Simulation summary

Crystal & Symmetry & Functional & Remark & E$_{form}$ [eV per atom] \\
\hline
Na2HfBrI5 & I4mm & r²SCAN+SOC & - & -1.38 \\
Sr$_2$Mo$_4$Si$_3$GeC$_2$ & I4mm & r²SCAN+SOC & - & -0.32 \\
Ta3Ti3CN2 & P3m1 & r²SCAN & - & -1.09 \\
Fe2Co3 & I4/mmm & GGA-PBEsol & - & 0.00 \\
K$_2$CdSnBr$_6$ & R3 & r²SCAN & - & -1.46 \\
Na$_2$SnZrSe$_4$ & P2/m & HSE & - & -1.19 \\
BaMg$_2$O$_3$ & Immm & GGA-PBEsol & - & -2.72 \\
Pb2Be4S3Se3 & P3m1 & GGA-PBEsol & - & -0.60 \\
Ta3Co2Rh3 & Cmmm & r²SCAN+rVV10 & - & -0.30 \\
IrSi$_2$ & Pnnm & HSE & - & -0.50 \\
ScTlS$_2$ & R$\bar{3}$m & DFT-LDA & doubtful: it includes the strain energy of another functional's geometry & -1.46 \\
KNaZn$_2$Bi$_2$ & P4mm & AM05 & - & -0.18 \\
Sn$_2$InN & R3m & AM05 & doubtful: it includes the strain energy of another functional's geometry & 0.20 \\
Ag2HgGeS2Te2 & Fmm2 & r²SCAN+SOC & - & -0.19 \\
Si$_5$Se$_7$ & C2/m & HSE & doubtful: it relaxed to a cell whose proportions differ from the given one's by over 8% & -0.12 \\
ScSbO$_4$ & I4$_1$/a & GGA-PBEsol & - & -2.31 \\
ordered In$_2$S$_{0.5}$Se$_{0.5}$ & C2/m & DFT-LDA & doubtful: it includes the strain energy of another functional's geometry & -0.26 \\
InAl$_3$GaPAs$_4$ & Cm & GGA-PBEsol & - & -0.38 \\
Ba$_2$Cu$_3$Se$_5$ & Cmmm & r²SCAN & - & -0.96 \\
CaHfCu$_2$ & P4/mmm & GGA-PBEsol & - & -0.07 \\
SrPt$_2$ZnCd & I$\bar{4}$m2 & PET-OMAD-S (machine-learned potential) & - & -0.54 \\
PtCd$_3$ & C2/m & r²SCAN+SOC & - & -0.16 \\
HgHfF6 & R-3 & SevenNet-0+D3(BJ) (machine-learned potential) & doubtful: it relaxed to a cell whose proportions differ from the given one's by over 8% & -2.89 \\
Li2BF5 & I41/amd & r²SCAN+D3(BJ) & doubtful: it includes the strain energy of another functional's geometry & -3.16 \\